Calculated properties

formula	space group	functional	remark	result
MnAl2WO8	Cmmm	r2SCAN+U	-	elastic constant C44 148 GPa; elastic constant C55 146 GPa; elastic constant C66 59.0 GPa
Ba3Pt2Sb3	Cmcm	r2SCAN+rVV10	metallic, and in good metals electrons carry most of the heat	K/μ 2.00; speed of sound (longitudinal) 3.29 km s⁻¹; transverse acoustic velocity 1.80 km s⁻¹; Debye sound velocity vD 2.01 km s⁻¹; Debye temperature θD 190 K; amorphous limit of the lattice thermal conductivity 0.39 W/(m·K)
Nb3Zn2N	P4132	r²SCAN	-	imaginary part of the interband dielectric function at 0.5 eV 58; imaginary part of the interband dielectric function at 0.75 eV 39; imaginary part of the interband dielectric function at 1 eV 38; imaginary part of the interband dielectric function at 1.25 eV 35; imaginary part of the interband dielectric function at 1.5 eV 34; imaginary part of the interband dielectric function at 2 eV 28
RbCaScCl6	P-31c	r2SCAN+rVV10	-	elastic constant C11 36.6 GPa; elastic constant C12 21.2 GPa; elastic constant C13 12.9 GPa; elastic constant C33 12.8 GPa; elastic constant C44 9.1 GPa; elastic constant C15 4.6 GPa
Tc6PdPt	P-6m2	r²SCAN	-	Tc-4d N(EF) per eV per Tc atom 0.39; Pd-4d N(EF) per eV per Pd atom 0.11; Pt-5d N(EF) per eV per Pt atom 0.11
Mg2Ag2Au	C2/m	r²SCAN	-	intensity reflection coefficient at 450 nm 71 %; intensity reflection coefficient at 550 nm 68 %; intensity reflection coefficient at 633 nm 74 %; intensity reflection coefficient at 650 nm 76 %
CaPd3PtB	P6/mmm	r²SCAN	-	N(EF) including spin-orbit coupling 0.31 per eV per atom
ZrTe3	P21/m	r2SCAN+rVV10	-	imaginary part of the interband dielectric function at 3 eV 11; imaginary part of the interband dielectric function at 5 eV 8.3